DFT results

[r²SCAN] La₄Y₄Sc (I4/mmm): bulk modulus B = 33 GPa
[r²SCAN] TiRh₂, (010)-oriented film, about 12 Å thick, with Mn for the outermost Ti: net spin moment = 0.62 μ_B/atom
[HSE06] Al₂Se₂Te (I4₁md): theoretical largest spacing between adjacent energy levels near the Fermi level = 3.317 eV, theoretical energy of the lowest unoccupied state relative to the highest occupied state = 3.317 eV
[r²SCAN] rock-salt gallium mononitride, Br-for-N substitution (Br(N)), 1 in 27: ΔE_sub = 5.35 eV
[v2-sregTM] Ti₃In₂Se₆ (C2/m), vanadium-for-Ti substitution (site 2 of 2), 1 in 9: near-Fermi-level density of states (DOS, window half-width ≈ 0.4 eV) = 0.519 states/eV per atom, spin polarization ratio near the Fermi energy = -0.35 %, net spin magnetization integrated over the cell = 2.124 μ_B, maximum local spin moment = 1.897 μ_B
[HSEsol] K₂MgGeSe₄, (100)-oriented film, about 12 Å thick (on the ordered crystal's own axes): theoretical E_gap = 3.03 eV
[PBEsol] LuPtAs (P6₃/mmc), Si-for-As substitution (Si(As)), 8.33% Si: near-Fermi-level density of states (DOS, window half-width ≈ 0.4 eV) = 0.329 states/eV per atom
[HSE06] Hf3Mo2Pd (Cmmm), (010) surface, 6.9 Å film: near-Fermi-level density of states (DOS, window half-width ≈ 0.2 eV) = 0.800 states/eV per atom
[vdW-DF-cx] Ba2HfZrF12 (C222) (remark: doubtful: it relaxed to a cell whose proportions differ from the given one's by over 8%): electron effective mass = 5.90 mₑ
[PET-OMat-S+D3(BJ) (machine-learned potential)] In₃PAs₂ (P2₁), neutral As vacancy (V(As)) (site 2 of 2), 24-atom cell, from the pure elements: energy of formation = 2.12 eV
[HSE06] Cd3ZnSe4 (Pm): theoretical largest spacing between adjacent energy levels near the Fermi level = 1.634 eV, theoretical energy of the lowest unoccupied state relative to the highest occupied state = 1.634 eV
[r2SCAN+SOC] W₂RhCo (I4/mmm), Zr-for-W substitution (Zr(W)), 1 in 16: near-Fermi-level density of states (DOS, window half-width ≈ 0.4 eV) = 0.611 states/eV per atom
[r²SCAN] InGa3Al2P3Sb2As (P1): directional harmonic mean hole mass ⟨1/mh*⟩⁻¹ = 0.199 mₑ, mixing enthalpy with respect to R3 In₄Al₂P₃Sb₂As and R3 Ga₄Al₂P₃Sb₂As = 15.51 meV atom⁻¹
[r²SCAN] Sr2PbGe2 (Cmmm), neutral Pb vacancy, 30-atom cell: near-Fermi-level density of states (DOS, window half-width ≈ 0.4 eV) = 0.397 states/eV per atom
[HSE06] strontium tin oxide (P2₁/m), neutral interstitial H atom (Hᵢ), 30-atom cell, from the pure elements: energy of formation = 0.74 eV
[r2SCAN+SOC] Cu3Au-type Pt₃In, Nb-for-In substitution (Nb(In)), 1 in 8: near-Fermi-level density of states (DOS, window half-width ≈ 0.4 eV) = 0.571 states/eV per atom
[PBEsol+D3(BJ)] Au₂GeBi₂ (P-1), (110)-oriented surface, 7.7 Å film (remark: doubtful: it includes the strain energy of another functional's geometry): surface formation energy = 0.92 J/m2
[r2SCAN+rVV10] HfZrTi2Se8 (C2/m), sheet, 1 layer: cleavage energy = 0.33 J/m2
[r²SCAN] Ga₃Al₂BAs₆ (P3m1), neutral interstitial F atom (Fᵢ), 48-atom cell: theoretical energy of the lowest unoccupied state relative to the highest occupied state = 0.000 eV
[LAK] Mg₆Hg₄SeSTe₈ (Pm) (remark: doubtful: it includes the strain energy of another functional's geometry): mixing enthalpy with respect to R3m Mg₃Hg₂STe₄ and R3m Mg₃Hg₂SeTe₄ = -1.093 meV atom⁻¹
[HSE06] ordered Cd₀.₆Hg₀.₄Se (Cm), Sb-for-Se substitution (Sb(Se)) (site 3 of 5), 1 in 15: theoretical largest spacing between adjacent energy levels near the Fermi level = 0.522 eV, theoretical energy of the lowest unoccupied state relative to the highest occupied state = 0.000 eV
[r2SCAN+rVV10] ilmenite-type magnesium metasilicate, Zn-for-Mg substitution (Zn(Mg)), 1 in 8: theoretical largest spacing between adjacent energy levels near the Fermi level = 6.502 eV, theoretical energy of the lowest unoccupied state relative to the highest occupied state = 6.502 eV; vs lab value: undoped MgSiO3 (enstatite, Pbca): band gap = 8.8 eV (300 K, normal-incidence specular reflectance)
[r2SCAN+rVV10] TiCo₂Ni (P4/mmm), neutral Ni vacancy (V(Ni)), 32-atom cell (remark: doubtful): near-Fermi-level density of states (DOS, window half-width ≈ 0.4 eV) = 0.509 states/eV per atom, spin polarization ratio near the Fermi energy = -77.55 %, net spin magnetization integrated over the cell = 14.24 μ_B, maximum local spin moment = 1.396 μ_B
[r²SCAN] TaNb₄Ge₃ (C2/c), neutral Ta-on-Nb antisite defect (Ta(Nb)), 32-atom cell: near-Fermi-level density of states (DOS, window half-width ≈ 0.4 eV) = 0.508 states/eV per atom